Calculated properties

Crystal  Symmetry  Case  Method  Remark  Result
double perovskite MgLa2PtO6  -  (010) facet, 5.6 Å film  DFT (r2SCAN)  -  ionization energy 5.34 eV
Ti2VMo5N4  Pmm2  neutral N vacancy (next to 5 Mo and 1 V), 24-atom cell, from the pure elements  DFT-PBEsol  -  formation energy 1.59 eV
Na2H4AlO4Cl  P4/nmm  neutral Al_Na defect, 48-atom cell  hybrid DFT (HSE06)  doubtful: the cell's symmetry or starting geometry may have kept it from a lower structure  computed widest gap near the Fermi level 5.583 eV; computed gap between filled and empty levels 0.000 eV
Cs2ZnSnTe4  I-42m  (100) surface, 9.0 Å film  DFT (r2SCAN)  -  ionization energy 5.37 eV
Mg3Au2Zn2  Cmmm  (100) facet, 10.1 Å film  DFT-PBEsol  -  surface energy 1.09 J/m2
InMnGaF6  P312  (11-20) facet, 10.9 Å film  PBEsol+DMFT  -  largest lasting moment of a d shell in the paramagnet 4.922 μB; largest instantaneous moment of a d shell 4.929 μB
Pt4Al3In3  Cm  -  DFT (LDA)  doubtful: it includes the strain energy of another functional's geometry  formation energy -0.74 eV/atom
AlGeTe3  P-31m  free-standing 2D crystal, 2 layers  rVV10  -  hole mass (harmonic mean over directions) 0.239 m_e
Ba2NiZn  R3m  -  DFT (r2SCAN)  -  volume 35.8 Å³/atom
Ca2PdAl3  R-3m  neutral V_Al defect, 24-atom cell  hybrid DFT (HSE06)  -  density of states within about 0.4 eV of the Fermi level 0.393 states/eV per atom
La2Rh3Zn  R-3m  Al_Zn defect, 1 in 4  optB88-vdW  -  density of states within about 0.4 eV of the Fermi level 0.450 states/eV per atom
SnGe3  Cmcm  (001) facet, 8.3 Å film, hydrogen-capped  PBEsol+D3(BJ)  doubtful: it includes the strain energy of another functional's geometry  surface energy relative to the bulk and H2 molecules 0.563 J/m²
Ga2AlAs3  C2  (100) surface, 12.0 Å film  DFT (LDA)  -  surface energy 0.87 J/m2
D019 Ni3In  -  Pt_Ni defect, 1 in 18  vdW-DF-C09  -  density of states within about 0.4 eV of the Fermi level 1.190 states/eV per atom; spin polarisation near the Fermi level -17.29 %; largest spin moment on one atom 0.187 μB
Pd2Hf3Si4  C2/m  -  DFT (r2SCAN)  -  computed band gap 0.00 eV
Pd12AgSn3  P4/mmm  neutral B interstitial, 32-atom cell, from the pure elements  optB88-vdW  doubtful: it includes the strain energy of another functional's geometry  formation energy 0.01 eV
hexagonal Sb2Te  P-3m1  Lu substituting for Sb (site 1 of 3), 1 in 24  HSEsol  -  density of states within about 0.4 eV of the Fermi level 0.178 states/eV per atom
In3AlSb4  P-1  neutral V_Sb defect (next to 2 Al and 4 In), 32-atom cell, from the pure elements  DFT-PBEsol  -  formation energy 0.65 eV
TaVN  P3m1  -  DFT-PBEsol  without LO-TO splitting  highest zone-center phonon frequency 590 cm-1
B5N3As2  Cm  Sb substituting for As (site 1 of 2), 1 in 6  r²SCAN+D3(BJ)+SOC  -  computed gap between filled and empty levels 0.000 eV
Sr4CaB3PN5  P4/mmm  close pair  DFT (r2SCAN)  -  shortest distance between the two P atoms 3.397 Å
TlPbBr3  Cmcm  -  DFT-PBEsol  -  volume 33.5 Å³/atom
Hf4ZrSSe9  P3m1  neutral Zr_Hf defect (site 2 of 4), 45-atom cell, from the pure elements  r²SCAN+D3(BJ)  -  formation energy -0.07 eV
Sc6Si2C  Fm-3m  (111) facet, 15.0 Å film  DFT-PBEsol  -  density of states within about 0.2 eV of the Fermi level 1.080 states/eV per atom